Simulation summary

HSE06 hybrid DFT run on orthorhombic niobium (Nb) (space group Fddd), at 6 GPa finished: computed energy band gap = 0.0 eV; vs experimental value: Nb (Im-3m) at ambient pressure: band gap 0 eV (a metal, no gap)
DFT-LDA run on orthorhombic iron disilicide (FeSi2) (space group Fmmm) finished: magnetic moment per atom = 0.0 μ_B/atom
MACE-MPA-0 (machine-learned potential) run on tetragonal VNi8 (space group I4/mmm) finished: formation energy per atom = -0.1 eV per atom
MS2 run on hexagonal Hf4C2SbTe (space group P-6m2) finished: density of electronic states g(E) within roughly 0.2 eV on either side of the Fermi level = 0.330 states/eV per atom
PBEsol+U run on ilmenite-type ZnTiO3 (space group R-3) finished: computed energy band gap = 3.6 eV; vs experimental value: band gap 3.1 eV
WC run on trigonal AuAl3P4 (space group P3m1) finished: cell volume per atom = 21 A^3/atom
optPBE-vdW run on monoclinic SnHfGe2O7 (space group C2) finished: cell volume per atom = 14 A^3/atom
TM run on tetragonal MgZnGe2As4 (space group I-4) finished: conduction-band effective mass = 0.06 m0
PBEsol+U run on rhombohedral MgZnSe2 (space group R3m) (remark: without LO-TO splitting) finished: ω_max(Γ) = 298 cm^-1
DFT (PBEsol) run on tetragonal Ag2PtPd (space group P4/mmm) finished: Θ_D (elastic) = 253.4 K
r2SCAN+rVV10 run on tetragonal RhAg4 (space group I4/m), -2.4% uniaxial strain along [001] finished: density of electronic states g(E) within roughly 0.2 eV on either side of the Fermi level = 0.422 states/eV per atom
r2SCAN meta-GGA run on MgCd4S2Se3 (space group Imm2), +3% biaxial strain in the (001) plane, other dimensions held finished: mean nearest-neighbour distance = 2.622 Å, d_min(Cd–first shell) = 2.608 Å, longest Cd bond length in the first coordination shell = 2.698 Å